Computed values

We ran r²SCAN on Mg₄IrPtSn₂ in P6̄m2, hexagonal and found that its density of states within about 0.4 eV of the Fermi energy is 0.193 states/eV per atom.
When VNi₅As in P4/mmm, tetragonal is calculated with MACE-MPA-0 (machine-learned potential), the V/N is 12.4 Å^3/atom.
When an ultrathin sheet of Nb₂CSSe in P3m1, trigonal (1-layer) is calculated with r²SCAN+D3(BJ) (remark: doubtful), the work function φ is 5.15 eV.
When Sr(Ba) in Ba₂ZnAl₇ in P4̄m2, tetragonal (1 out of 8) is calculated with vdW-DF-cx, the density of states within about 0.4 eV of the Fermi energy is 0.302 states/eV per atom.
When Hf₃Mn₂Ag in P4/mmm, tetragonal is calculated with PBEsol+DMFT, the largest long-lived d-shell local moment in the paramagnetic state is 0.315 μB, the instantaneous d-shell moment (maximum over sites) is 1.806 μB and the quasiparticle mass renormalization is 1.253.
We ran HISS on the (001) surface of RuSeTe in P213 (12.3 Å film) and found that its electron affinity (EA) is 3.96 eV.
When a (001) slab of barium indate (Ba₂In₂O₅) in C2/m, monoclinic (11.9 Å thick film) is calculated with optB86b-vdW, the electron affinity (EA) is 3.71 eV.
We ran r²SCAN+rVV10 on PtNi5Al6 in P4/mmm and found that its density of states within about 0.4 eV of the Fermi energy is 0.403 states/eV per atom.
When the (100) surface of VPd7 in I4/mmm (9.7 Å film) is calculated with MEAM (force field), the γ_surf is 1.95 J/m2.
When the (100) surface of Ta5Co in Cmmm (9.1 Å film) is calculated with GGA-PBEsol, the γ_surf is 2.50 J/m2.
We ran r²SCAN+rVV10 on the (100) surface of Ta2NbSi2 in P4/mbm (13.4 Å film) and found that its density of states within about 0.2 eV of the Fermi energy is 0.548 states/eV per atom.
When V(Au)⁰ (site 3 of 3) in Au₈Al in C2/m, monoclinic (Au-rich case, periodic cell with 27 atoms) is calculated with HSE (remark: doubtful: it includes the strain energy of another functional's geometry), the ΔE_f is 0.18 eV.
We ran GGA-PBEsol on InGa₃PAs₃(112̄0) surface in R3m, rhombohedral (6.1 Å thick film) and found that its E_vac − E_VBM is 5.07 eV.
We ran GGA-PBEsol on the (11-20) surface of V2ZnN in R-3m (5.7 Å film) and found that its γ_surf is 2.58 J/m2.
When BaMgBiH in P3m1 is calculated with HISS, the electron effective mass m* is 0.24 m₀.
When Zn(In) in In₄Ga₃AlSe₈ in P4̄2m, tetragonal (1 out of 8) is calculated with r²SCAN, the average distance from the dopant site to its 6 nearest neighbors is 2.939 Å and the volume change per atom is 2.503 %.
When MgNiN(110) surface in P4/mmm, tetragonal (11.0 Å thick film) is calculated with PBEsol+DMFT, the largest long-lived d-shell local moment in the paramagnetic state is 0.250 μB, the instantaneous d-shell moment (maximum over sites) is 1.060 μB and the quasiparticle mass renormalization is 1.686.
When Pd3Ni3AgAu2In6 in R3 is calculated with GGA-PBEsol, the density of states within about 0.4 eV of the Fermi energy is 0.480 states/eV per atom and the formation energy referenced to the P3m1 phases of PdNiAuIn₂ and PdNiAgIn₂ is 0.470 meV per atom.
We ran HSE on N(C) (site 1 of 2) in GeSi₁₁C₂ in Cm, monoclinic (1 out of 6) and found that its density of states within about 0.4 eV of the Fermi energy is 0.053 states/eV per atom.
We ran GGA-PBEsol on Al(Cd) (next to 1 Se and 3 Te) in Cd₃ZnSeTe₃ in Pmm2, orthorhombic (1 out of 12) (remark: doubtful) and found that its substitution energy E_sub is 0.59 eV.
We ran SCAN on MgSiPAs in Cc, monoclinic and found that its electron effective mass m* is 0.35 m₀.
When Sc₆SiSe₅(010) surface in C2/m, monoclinic (5.7 Å thick film) is calculated with HSE, the density of states within about 0.2 eV of the Fermi energy is 0.316 states/eV per atom.
When RhPt4Al5 in P4/m is calculated with GGA-PBEsol, the lowest zone-center optical phonon frequency (negative if imaginary) is 39.15 1/cm.
When Hg substituting for B (site 3 of 3) in BeB2C2 in Pmmn (1 in 16) is calculated with DFT-LDA (remark: doubtful: the moment doesn't fit the electron count, so bands are partly filled on this k-mesh), the net spin magnetization integrated over the cell is 0.809 μB and the highest spin moment of any atom is 0.066 μB.
We ran DFT-LDA on a neutral La vacancy (site 1 of 2) in La5AlSe8 in I-4 (28-atom cell, from the pure elements) (remark: doubtful: it includes the strain energy of another functional's geometry) and found that its ΔE_f is 4.23 eV.
We ran TASK on RbNa₅As₂ in Immm, orthorhombic and found that its electron effective mass m* is 0.24 m₀.
When tricopper silicide (Cu₃Si) in Pmmn, orthorhombic is calculated with vdW-DF2, the density of states within about 0.4 eV of the Fermi energy is 0.262 states/eV per atom.
We ran PET-OMat-S (machine-learned potential) on Ti₃ZnAl₂ in P4/mmm, tetragonal and found that its K_0 is 106 GPa.
When a (110)-oriented film of Sr₂Au₂Bi (approximately 14 Å thick, indexed in the ordered unit cell, with Ca on the outermost Sr sites) is calculated with GGA-PBEsol, the average distance from each atom to its closest neighbor is 2.949 Å, the out-of-plane distance between the outermost atoms is 11.35 Å and the separation between a replacement atom and the closest atom in the rest of the thin film is 2.904 Å.
When the (11-20) surface of InAlSbAs in P3m1 (8.6 Å film) is calculated with GW (G0W0 from r²SCAN), the calculated VBM–CBM gap is 2.30 eV.
We ran WC+SOC on SrPt₂SnAs(010) surface in P2₁/m, monoclinic (8.9 Å thick film) and found that its density of states within about 0.2 eV of the Fermi energy is 0.527 states/eV per atom.
We ran HSE on a (112̄0)-oriented film of Cs₃K₂AuAs₂ (approximately 9 Å thick, indexed in the ordered unit cell, with Cu on the outermost Au sites) (remark: doubtful: this k-mesh is coarse for a metal) and found that its electron affinity (EA) is 1.81 eV.